Computed values

With HSE06 hybrid DFT, we obtain for Al on Sn's site next to a vacancy of O in rutile SnO2 (P42/mnm) (charge +2, spin 1/2, about Cs symmetry, nucleus: Sn with 6 O at 2.04 to 2.13 Å, 4.61 Å from the atom with the most spin, mean of 2 alike) (remark: the isotropic part lacks core polarization) an isotropic ¹¹⁹Sn hyperfine coupling constant A<sub>iso</sub> of 29.6 MHz and an anisotropic ¹¹⁹Sn hyperfine coupling constant b (A∥ = a + 2b) of -2.13 MHz.